Simulation summary

HSE06 predicts that N on O's site next to a vacancy of In in bixbyite In2O3 (Ia-3) (on the In site with 6 O neighbours at a mean 2.19 Å, net spin 0 μB at charge +2 and 1 μB at charge +1) (remark: it has rearranged away from the named sites; one charge is never the lowest (negative U); the host also self-traps holes; from an extrapolated curve; such barriers missed their lab check, and real ones can be far lower) has a Marcus barrier for hole capture in charge state +1 of 0.14 eV. DD-r²SCAN predicts that the Os_Ti defect in rutile TiO2 (P4_2/mnm) (net spin 1 μB at charge +3 and 2 μB at charge +2) (remark: depends on the cell's size; such barriers missed their lab check, and real ones can be far lower) has an E_b (Marcus), electron capture, q = +3 of 0.80 eV.